Computed values

Task: estimate the DFT (LDA) result for Ta<sub>10</sub>CoCu (C2/m, no. 12) (remark: doubtful: it includes the strain energy of another functional's geometry).
Answer: mixing enthalpy with respect to Cmmm Ta<sub>5</sub>Cu and Cmmm Ta<sub>5</sub>Co -0.774 meV per atom